solid Ga(hmds)2(C7H13N)H (C7H13N has SMILES C1CN2CCC1CC2), crystalline molecular solid, P-1 symmetry, primitive-cell Z = 2 | r2SCAN-D4//rev-vdW-DF2 (remark: the same calculation in rev-vdW-DF2 missed its lab check on differences between like compounds) | static sublimation energy without vibrational contributions 130.8 kJ mol⁻¹ | ΔH_subl at 298 K (est., static energy less 2RT) 125.8 kJ mol⁻¹ | D4 dispersion contribution to the static sublimation energy 92.9 kJ mol⁻¹
reaction cyclo[CH(SiCl2)CHCHCHCH]* → cyclo[CH(SiCl)CHCHCHCH]* + Cl* on CsCl-type RuSi(110) | non-spin-polarized r2SCAN+rVV10//rev-vdW-DF2 (remark: the same calculation in rev-vdW-DF2 missed its lab check; these minima needn't be the lowest) | E_a (forward, from the last local minimum before the TS) 0.714 eV | reverse activation energy relative to the adjacent product-side local minimum 0.144 eV
Pca2₁ Hf0.5Zr0.5O2 with 6.25% Ti on the cation sites, (001)-oriented film, ε = 0% (biaxial), one Hf15Zr15Ti2O64 special quasirandom structure, monodomain, x1 along the long cell axis, x3 along P referenced to fluorite | PBEsol (remark: not checked against measurements) | elastic stiffness constant C44 83 GPa | elastic stiffness constant C55 80 GPa | elastic stiffness constant C66 123 GPa
monoclinic HfO2, N–Ti defect pair (N(i)–Ti(Hf)), net charge -1, oxygen site of coordination number 3, defect symmetry C1 | HSE06 at r2SCAN's lattice (remark: the structure may be metastable in r2SCAN) | N-O bond distance at the defect site 1.433 Å
CH3CC(ads) → CH2CC(ads) + H(ads) on Si-terminated PtSi(011) (axes b < a < c) | optB88-vdW//rev-vdW-DF2 (remark: not checked against measurements) | energy change of the surface reaction, each species adsorbed on its own -0.24 eV
the gas-phase dissociative ionization e⁻ + BHBr → BH + Br⁺ + 2 e⁻ | ωB97M-V//ωB97X-D3(BJ) (remark: not checked against measurements) | thermodynamic energy threshold E_thr at 0 K 15.22 eV
Zn-Ti co-doped wurtzite GaN with 8.33% Zn and 8.33% Ti on the cation sites, zero pressure, one Ga40Zn4Ti4N48 SQS, single-domain state | HSE06 (remark: the same calculation in r2SCAN+rVV10 missed its lab check) | piezoelectric strain constant d33 3.3 pm/V | piezoelectric strain constant d31 -1.5 pm/V | piezoelectric strain constant d15 -2.5 pm/V | piezoelectric strain coefficient d33,f of a laterally clamped film, along c 2.39 pm/V
aqueous half-reaction [MoO2F3(H2O)]⁻ + H⁺ + e⁻ ⇌ [MoOF3(OH)(H2O)]⁻ | r2SCAN-D4/SMD//B3LYP-D4 with 12 explicit outer waters (remark: the method's mean absolute error on like measurements is 0.30 V) | standard electrode potential relative to the standard hydrogen electrode (SHE) -0.17 V
Si(111) with 100% of its topmost atoms present as Si–H (one H each), band of the torsion of CH3 bonded to N (mixed with the torsion of CH3 bonded to C; Hf-N stretch of N bonded to two C and Hf; one mode per cell) at the reacting site after the step Si-H* + Hf(NEtMe)4 → Si-Hf(NEtMe)3* + HNEtMe, lateral cell size 1.2 nm² | r2SCAN+rVV10 (remark: the product may have lower forms) | assigned motion's contribution to the vibrational band 40 %
clean Pt(111) vs. amorphous HfO2 with 6.7 OH/nm², initial uptake of tetrakis(dimethylamido)hafnium after the inhibitor (dimethylamino)trimethylsilane (100 Pa; a full layer wherever it stays), precursor partial pressure 10 Pa | transition-state theory on rev-vdW-DF2//r2SCAN+rVV10 (no better than guessing on published processes) (remark: this method missed its lab check on sticking probabilities; first steps on ideal surfaces, not a film's selectivity; one patch of a glass that a learned potential made; the limits are for a further step that takes 1 s or no time; this approach missed its lab check on selectivity; uptake on HfO2 is rough; uptake on Pt(111) is rough) | lower bound on the base-10 logarithm of the uptake rate on Pt(111) relative to HfO2 at 150 °C -4.6 | lower bound on the base-10 logarithm of the uptake rate on Pt(111) relative to HfO2 at 250 °C -3.5 | upper estimate of log10 of the uptake rate on Pt(111) relative to HfO2 at 150 °C 8.3 | upper estimate of log10 of the uptake rate on Pt(111) relative to HfO2 at 250 °C 6.8
Al2Pt (Fm-3m, no. 225), H interstitial (H(i)), energetically preferred site, H with 1 neighboring Pt | r2SCAN (remark: rough, from a coarse k-mesh) | relaxation volume 2.9 Å^3
single gas-phase pair of neutral Ir and Pt atoms, energies in the center-of-mass system, collision at zero impact parameter, lowest state found | scalar-relativistic LDA (remark: not checked against measurements; lacks spin-orbit coupling, which matters here) | distance of closest approach r_0 at E = 1 eV 1.768 Å | distance of closest approach r_0 at E = 3 eV 1.723 Å | distance of closest approach r_0 at E = 10 eV 1.618 Å | distance of closest approach r_0 at E = 30 eV 1.455 Å | distance of closest approach r_0 at E = 100 eV 1.229 Å | distance of closest approach r_0 at E = 300 eV 1.009 Å
gaseous Fe(CO)4(SMe2), name: tetracarbonyl(dimethyl sulfide)iron | ωB97M-V//ωB97X-D3(BJ) | cation relaxation energy (E_relaxed − E_neutral geometry) -0.85 eV
amorphous MgSiO3, reaction Si-O + NH3 → Si-NH2 + H-O of one molecule with one Si-O bond, at one 1.56 Å bond picked for a low transition state and for a low product, with the attacked Si bonded to 4 O, and the leaving O to 1 Si and 1 Mg at an angle of 135° to the bond, in the product | r2SCAN+rVV10 (remark: a learned potential made the glass; other bonds change too; the attacked bond doesn't fully break) | distance between the attacked Si and the leaving O 1.68 Å | r(Si_attacked–N_molecule) 1.89 Å | distance between the N of the molecule and the transferred H 3.41 Å | distance of the transferred hydrogen atom from the leaving oxygen atom 0.99 Å
vapor-phase HCHO addition to MoO2Cl2 producing Mo(HCOO)(OH)Cl2 | PBE0-D3(BJ)//ωB97X-D3(BJ) (remark: not checked against measurements) | 298 K enthalpy of the transition structure for elementary step 1 of 2 on the singlet PES relative to infinitely separated reactants 60.8 kJ mol⁻¹
gaseous AlCl(OEt), name: chloro(ethoxo)aluminium | ωB97M-V//ωB97X-D3(BJ) | Al 3s weight in the hole orbital created by vertical ionization 48 % | Al 3p weight in the hole orbital created by vertical ionization 25 % | Cl 3p weight in the hole orbital created by vertical ionization 14 % | fraction of the orbital vacated by vertical ionization not spanned by the occupied free-atom shells 6 % | RMS radius of the orbital vacated by vertical ionization 1.7 Å